First-principles data

Task: estimate the LAK on r2SCAN geometries result for an O atom (bonded to 3 In and 1 Ga at 2.04 to 2.30 Å) in amorphous oxide with a metal composition of In:Ga:Zn = 10:1:1 (defect-free, melt-quenched sample 3) (remark: such values missed their lab check; a learned potential made the glass).
Answer: C_Q (e²qQ/h) of ¹⁷O 0.54 MHz

Task: estimate the LAK on r2SCAN geometries result for an O atom (bonded to 4 In; 3.62 Å from the defect) at interstitial H (charge -1; as a hydroxyl; nearest metals Zn at 2.6 Å, In at 2.7 Å, In at 2.8 Å, Zn at 2.9 Å and In at 3.1 Å) in amorphous InZnO_x (In/Zn = 2/1) (remark: such values missed their lab check; a learned potential made the glass; it may ionize in a larger cell; metals trap two of the electrons, and in HSE06 such forms are almost never as stable as charge +1).
Answer: C_Q (e²qQ/h) of ¹⁷O -1.58 MHz

Task: estimate the r2SCAN+rVV10 result for PH<sub>3</sub> on unpassivated, bare Co(0001) (coverage 1.19 per nm², reacted: split into PH2 (on Co) and H (on Co), 1 P-H bond opened) (remark: this method missed its lab check; other products may be lower).
Answer: ΔE<sub>ads</sub>, reactive, from the gas phase (exothermic < 0) -2.16 eV

Q: What does ωB97X-D3(BJ) give for gaseous SnH2(AsH3)⁺ (doublet, cation of: (arsine)dihydridotin)?
A: The zero-point vibrational energy is 1.032 eV, the lowest harmonic vibrational frequency is 78 cm⁻¹ and the largest harmonic wavenumber is 2399 cm⁻¹.

Task: estimate the LAK on r2SCAN geometries result for a Ga atom (bonded to 4 O at 1.81 to 1.94 Å) in amorphous oxide with a metal composition of In:Ga:Zn = 3:1:2 (defect-free, melt-quenched sample 6) (remark: such values missed their lab check; a learned potential made the glass).
Answer: ⁷¹Ga NMR quadrupolar coupling parameter C_Q 17.3 MHz

Task: estimate the HSE06 + one-dimensional multiphonon theory result for a rhodium interstitial defect in GaN (N↑ − N↓ equivalent to 1 μB at q = 0 and 0 μB at q = -1, higher-lying local minimum at q = 0) (remark: other routes probably dominate; such values missed their lab check badly, and real capture can be far faster).
Answer: electron capture cross-section σ<sub>n</sub> at room temperature via direct multiphonon emission, defect charge q = 0 before capture 9e-18 cm², electron capture cross-section σ<sub>n</sub> at 150 K via direct multiphonon emission, defect charge q = 0 before capture 1.3e-17 cm², electron capture cross-section σ<sub>n</sub> at 450 K via direct multiphonon emission, defect charge q = 0 before capture 7.2e-18 cm², direct multiphonon rate coefficient for electron capture at room temperature into the defect with initial charge q = 0 2.3e-10 cm³/s and activation energy of the electron capture cross-section near 300 K, charge state 0 -0.01 eV

Q: What does ωB97X-D3(BJ) give for gaseous AlEtCl (name: chloro(ethyl)aluminium)?
A: The Al(center)–C(ligand) distance is 1.976 Å, the interatomic distance d(Al-Cl) is 2.122 Å and the ∠C–Al–Cl is 116 °.

Q: What does DD-PBE0 on HSE06 geometries give for a carbon atom occupying an aluminum lattice site in alpha-Al<sub>2</sub>O<sub>3</sub> (R-3c) (charge +2, spin 1/2, about C1 symmetry, nucleus: C with 3 O at 1.29 to 1.30 Å, part of the defect, 2.85 Å from the atom with the most spin)?
A: The A<sub>iso</sub>(¹³C) is -0.09 MHz, the ¹³C anisotropic hyperfine parameter b (A∥ = a + 2b) is 0.84 MHz and the ∫(ρ↑ − ρ↓) dV over the atom's Voronoi cell is 0.000 electrons.

Q: What does RPBE//rev-vdW-DF2 give for the bond scission of adsorbed NH<sub>2</sub>NH that gives NHNH* and H* on molybdenum (321) (remark: not checked against measurements)?
A: The surface reaction energy ΔE, each adsorbate in its own cell is -0.65 eV.

Task: estimate the ωB97M-V//ωB97X-D3(BJ) result for gaseous GeMe3(acac) (name: (acetylacetonato)trimethylgermane).
Answer: carbon 2p content of the orbital vacated by vertical electron removal 63 %, oxygen 2p content of the orbital vacated by vertical electron removal 32 % and root-mean-square radius of the orbital emptied on vertical ionisation 1.8 Å

Task: estimate the r2SCAN with HSE06 band edges result for interstitial Cr in ceria (CeO2) (Fm-3m) (remark: a lower state may be missing; less sure for a partly filled d or f shell; r2SCAN misplaces the host's 4f levels; a charge may not be stable; an unsure finite-size correction; the host's gap may be too narrow).
Answer: (6+/5+) level relative to the valence band maximum 0.04 eV and (6+/5+) level's depth below the conduction band minimum 3.58 eV

Q: What does DFT-r2SCAN give for a substrate-free layer, 0.23 nm thick, parallel to the (112) plane of TiAl<sub>3</sub> (I4/mmm) (D022 structure, 1 atomic layer) (remark: not checked against measurements; magnetic here, unlike the bulk, perhaps spuriously)?
A: The E − E<sub>bulk</sub> per atom at 0 K is 1.337 eV per atom and the excess energy per unit nominal surface area at 0 K is 1.57 J/m2.

Q: What does HSE06 on r2SCAN geometries give for a Zn atom (bonded to 4 O at 1.94 to 2.04 Å) (the 3rd highest in coupling of 3 such) in amorphous InGaZnO<sub>4</sub> with a low mass density of 5.53 g cm⁻³ (defect-free, melt-quenched sample 1) (remark: such values missed their lab check; a learned potential made the glass)?
A: The nuclear quadrupole coupling constant C_Q of ⁶⁷Zn is -24.7 MHz.

Q: What does r2SCAN on r2SCAN+rVV10 geometries give for a C atom (in C2H5Ga; bonded to 3 H and C) of reacted GaEt3 (split into C2H5Ga (on Rh) and 2 × C2H5 (on Rh)) on pristine Rh(111) (surface coverage 1.01 nm⁻²) (remark: other products may be lower)?
A: The initial-state Bader charge of C (no core hole) is 0.02 e.

Q: What does r2SCAN+rVV10 with HSE06 band edges give for interstitial Mo in wurtzite CdSe (P63mc) (remark: a lower state may be missing; spin-orbit coupling matters here, and is left out; less sure for a partly filled d or f shell; an unsure finite-size correction)?
A: The (3+/2+) level relative to the valence band maximum is 0.84 eV and the (3+/2+) level's depth below the conduction band minimum is 0.74 eV.

Q: What does DFT-r2SCAN give for the (0001) ESF in ZnS (P6<sub>3</sub>mc)?
A: The excess volume per unit fault area, ΔV/A is -0.026 Å and the fault-induced potential step ΔV (electron potential energy), crossing towards the cation face is -0.032 eV.

Task: estimate the DFT-PBEsol result for Ca2Pd2Ag (Immm) (r2SCAN structure, axes a < b < c).
Answer: average Fermi velocity 7.66 ×10⁵ m/s

Q: What does HSE06 on r2SCAN geometries give for Al-substituted ZnO (P63mc, Zn-site dopant fraction 2.08%, dopant density 8.8×10²⁰ cm⁻³) (regularly spaced neutral dopants, constrained to the pristine r2SCAN cell, no SO coupling) (remark: not checked against measurements)?
A: The electron–dopant scattering potential (rms matrix element × cell volume) for states 0.60 Å⁻¹ apart and 1.05 eV from the band edge is 19 eV Å³.

Q: What does harmonic transition-state theory on r2SCAN+rVV10//rev-vdW-DF2 give for the dissociation of adsorbed N(CH<sub>3</sub>)<sub>2</sub> into adsorbed CH<sub>3</sub>NCH<sub>2</sub> and adsorbed H on the Si-terminated (021) surface of C49-TiSi<sub>2</sub> (indexed with a < c < b) (remark: the same calculation in rev-vdW-DF2 missed its lab check on barriers)?
A: The log10(k<sub>1</sub>/s⁻¹), forward step, T = 200 °C is -0.9, the log10(k<sub>1</sub>/s⁻¹), forward step, T = 300 °C is 1.5, the log10(k<sub>1</sub>/s⁻¹), forward step, T = 400 °C is 3.2 and the common logarithm of the rate constant of the back reaction in s⁻¹ per site, at 300 °C and unit coverages is 2.8.

Q: What does PBEsol ΔSCF on r2SCAN geometries give for Cl on O's site in bixbyite In2O3 (Ia-3) (charge +1, atom: O with 4 In at 2.08 to 2.24 Å, 4.3 Å from the defect) (remark: such values missed their lab check)?
A: The O 1s XPS chemical shift relative to the defect-free host is 0.61 eV.

Q: What does rev-vdW-DF2//r2SCAN+rVV10 give for the reaction SiMe2(C2H4CF3)(NMe2) → C7H15F3NSi* + H* (by C-H scission; SiMe2(C2H4CF3)(NMe2) = (dimethylamino)dimethyl(3,3,3-trifluoropropyl)silane) on bare W(110) surface (slab cell with a surface area of 1.13 nm²) (remark: r2SCAN+rVV10 missed its lab check on barriers)?
A: The E<sub>TS</sub> − E<sub>IS</sub>, with the adsorbed state as initial state (IS) is 0.34 eV and the E<sub>TS</sub> − E(separated reactants) is -0.87 eV.

Q: What does DFT-PBEsol give for AlN (P6<sub>3</sub>mc) (wurtzite-type, stretched along [10-11] with transverse and shear stresses relaxed to zero) (remark: the same calculation in r2SCAN missed its lab check)?
A: The ideal tensile strength (first maximum of the true stress) is 43.6 GPa.

Q: What does RPBE ΔSCF on r2SCAN+rVV10 geometries give for a C atom (bonded to H and 2 C; one of 2 alike) of gaseous thiophene (molecule in vacuo)?
A: The E<sub>B</sub>(C 1s) (E<sub>vac</sub> = 0, calibrated to one experimental line) is 290.35 eV and the carbon 1s core-electron binding energy shift (ΔCEBE) from C bonded to 4 H in gaseous CH<sub>4</sub> is -0.49 eV.

Task: estimate the rev-vdW-DF2//r2SCAN+rVV10 result for the reaction Al* + F* + Hacac(g) → Al(acac)* + HF(g) at a top Al atom (originally bonded to 5 F) on amorphous AlF<sub>3</sub> model (A = 1.39 nm² per surface cell) (remark: not checked against measurements; one site of one small amorphous model).
Answer: ligand-uptake reaction energy -0.38 eV

Task: estimate the DFT (LDA) result for TiO<sub>2</sub> in the rutile structure ((100) film strained 25% of the way to the lattice of RhO2, space group Pnnm, the ideal rutile cell's axes) (remark: not checked against measurements).
Answer: a-axis length 4.542 Å, lattice parameter b 4.521 Å, c 2.955 Å and volume per formula unit 30.33 Å^3

Task: estimate the LAK on r2SCAN geometries result for a Ga atom (bonded to 6 O at 1.93 to 2.08 Å) in amorphous InGaO_x (In/Ga = 1/1) (defect-free, melt-quenched sample 1) (remark: such values missed their lab check; a learned potential made the glass).
Answer: ⁷¹Ga NMR quadrupolar coupling parameter C_Q -14.2 MHz

Q: What does r2SCAN + Boltzmann transport with a constant relaxation time give for AlPtCa (Pnma) (DFT-r2SCAN optimised structure, b<sub>0</sub> < a<sub>0</sub> < c<sub>0</sub>) (remark: this method missed its lab check on Hall coefficients for a constant mean free path; the mean Hall coefficient's sign depends on the scattering that is assumed; so anisotropic that a polycrystal's value can lie far from the mean)?
A: The ordinary Hall coefficient R<sub>0</sub> at 295 K in a weak field parallel to a (negative for electron-like carriers) is 4.11 ×10⁻¹⁰ m³/C, the 295 K ordinary Hall coeff. (low field, B along b, − for electrons, + for holes) is -0.595 ×10⁻¹⁰ m³/C, the ordinary Hall resistivity per unit field ρ<sub>H</sub>/B at 295 K for weak B along c (negative for electron-like conduction) is 2.81 ×10⁻¹⁰ m³/C and the direction-averaged initial slope dρ_H/dB of the ordinary Hall resistivity at 295 K (negative if electron-like) is 2.11 ×10⁻¹⁰ m³/C.

Task: estimate the HSE06 on r2SCAN geometries result for a Zn atom (bonded to 5 O; 2.45 Å from the defect) at interstitial H (charge -1; as a hydroxyl; nearest metals Zn at 2.4 Å, Zn at 2.5 Å, In at 2.6 Å, In at 2.6 Å and In at 2.8 Å) in amorphous In-Zn oxide (In:Zn = 1:2) (remark: such values missed their lab check; a learned potential made the glass; it may ionize in a larger cell; metals trap two of the electrons, and in HSE06 such forms are almost never as stable as charge +1; includes a lasting rearrangement of the glass).
Answer: nuclear quadrupole coupling constant C_Q of ⁶⁷Zn -13.5 MHz

Q: What does r2SCAN on r2SCAN+rVV10 geometries give for one NH3 molecule in amorphous sp²-bonded BN (remark: not checked against measurements; the glass is a bond-switching model; for the intact gas, which may also react with the glass; in some cells a lower path may be missing, or the barrier is only a lower bound for its path, or one of the path's saddles is unconfirmed, so the barrier may be too low)?
A: The overall permeation barrier along the optimal minimum-energy path (MEP) through the glass, referenced to the isolated gas species (5-cell median) is 2.69 eV.

Q: What does r2SCAN ΔSCF give for the zirconium–lithium complex (Zr<sub>Si</sub>–Li<sub>i</sub>) in alpha-quartz SiO<sub>2</sub> (P3<sub>2</sub>21) (charge +1, atom: Zr with 4 O at 1.91 to 1.99 Å, part of the defect) (remark: such values missed their lab check, which had only other elements)?
A: The Zr 3d XPS chemical shift vs. Zr on the Si site (q = 0) is 1.28 eV, the initial-state component of the Zr 3d XPS chemical shift, referenced to zirconium substituting for silicon in the 0 charge state is 1.32 eV and the final-state component of the Zr 3d CLS (vs. Zr_Si with q = 0) is -0.04 eV.

Q: What does DFT-PBEsol give for TiO<sub>2</sub> in the rutile structure ((001) film strained to take up 25% of its lattice mismatch with RuO<sub>2</sub>, single-domain P42/mnm phase, ideal rutile frame with a ≤ b, at 0 K and constant strain) (remark: the same calculation in r2SCAN+rVV10 missed its lab check; functionals disagree over twofold along one direction; undoped rutile TiO2 comes out much too soft)?
A: The average static dielectric constant is 483, the static k value in the film thickness direction is 830, the zero-frequency relative permittivity along a is 310, the b-axis static k value is 310 and the static permittivity ε<sub>c</sub> is 830.

Task: estimate the HSE06+rVV10 on r2SCAN+rVV10 geometries result for single Mn atom on freestanding pristine monolayer WSe<sub>2</sub> in the 1H phase (remark: not checked against measurements; assumes that the spin changes freely).
Answer: penetration barrier through the sheet from the landing site 1.43 eV